DFT results

a vacuum-separated Hf0.5Zr0.5O2 (100) slab containing 6 cation planes and constructed from the antipolar orthorhombic structure (space group Pbca) (bare slab biaxially strained by -1.5%, Hf and Zr on alternating cation planes, indices based on a 10.0 × 5.2 × 5.1 Å unit cell) was studied in r2SCAN+rVV10 (remark: not checked against measurements; it may have no barrier to the lower form; only metastable), where its polar displacement of the cations relative to the anions in the film's middle (in-plane magnitude) equals 0.171 Å and its polar displacement of the cations relative to the anions in the film's middle (out-of-plane magnitude) equals 0.007 Å.